Task: estimate the r²SCAN+rVV10 result for Sc2BeSi3 (space group P6/mmm).
Answer: total magnetic moment per atom 0.00 Bohr magnetons per atom

Q: What does Boltzmann equation in the hybrid HSE06 give for MgMnSe2 (space group P-4m2, No. 115) (temperature: 300)?
A: The average phonon broadening relative to mode frequency at 300 K from the BTE with the HSE06 hybrid functional is 1.02 % and the relative weight of the Wigner coherence term in κ_lat at 300 K (BTE with the HSE06 hybrid functional) is 0.40 %.

Task: estimate the PBEsol result for Ru3Os6Ga3Al3GeSi8 (space group P-1).
Answer: average volume per atom 14.2 Å³ per atom

Q: What does r2SCAN give for CsO4RbTiZn (space group I-4, No. 82)?
A: The calculated band-gap energy is 4.46 eV.

Q: What does phonons at Γ and the response to a field (r²SCAN) give for AuTe2Y (space group P3m1, No. 156) (temperature: 900, bands: hse06, carriers: holes, doping: 19)?
A: The static relative permittivity supplied to AMSET is 22.1 and the polar phonon effective energy ħω_eff is 19 meV.

Q: What does r2SCAN give for the (111) surface of Ru3Ge4Sb3 (space group Im-3m)?
A: The E_surf is 0.92 J/m^2.

Task: estimate the r2SCAN result for NH4Ga4F12 (space group I-43m).
Answer: average volume per atom 11.3 Å³ per atom

Task: estimate the HSE06+D3 result for HgZnTe2 (space group I-42d).
Answer: total magnetic moment per atom 0.00 Bohr magnetons per atom

Q: What does G0W0 with spin-orbit coupling give for HfO2 (space group P42/nmc)?
A: The calculated band-gap energy is 6.77 eV.
In the lab, HfO2 (phase not stated) shows a band gap of 5.68 eV (approximate value).

Task: estimate the r²SCAN+U result for FeAl(BO3)2 (space group R32).
Answer: calculated band-gap energy 2.76 eV

Q: What does r2SCAN give for CuLi (space group P-6m2, No. 187)?
A: The theoretical density is 4.71 g/cc, the E_coh per atom is 2.70 eV atom⁻¹ and the density of states at the Fermi level is 0.322 per eV per atom.

Task: estimate the r2SCAN result for Al2NSiZr5 (space group C2/m, No. 12).
Answer: total magnetic moment per atom 0.00 Bohr magnetons per atom

Task: estimate the Boltzmann equation in r²SCAN+U, with Cd's mass set to 200.6 result for CdIn16Mn7O32 (space group P-43m, No. 215) (temperature: 300, grain: 50, mass of: Cd, mass: 200.6) (remark: without scattering by spins).
Answer: κ_ph along b (300 K, Peierls–Boltzmann equation, r²SCAN+U, mass substitution on one element) 12.77 W m-1 K-1, κ_ph ∥ c (300 K, phonon BTE, r2SCAN+U, mass of one atomic species changed) 12.77 W m-1 K-1 and κ_l,avg (grain size 50 nm, T = 300 K, BTE/r2SCAN+U, mass of one species changed) 3.61 W m-1 K-1

Task: estimate the r2SCAN result for GaOs2Sc(210) (space group Fm-3m, No. 225).
Answer: E_vac − E_F 3.84 eV

Task: estimate the HSE06 result for sinoite (disilicon dinitride oxide).
Answer: calculated band-gap energy 6.61 eV

Q: What does r²SCAN with the coupling to phonons give for Ni4P4Zr5 (space group I4/m, No. 87)?
A: The Sommerfeld coefficient γ (r2SCAN, SOC-corrected where applicable) is 27.45 mJ/(mol K²).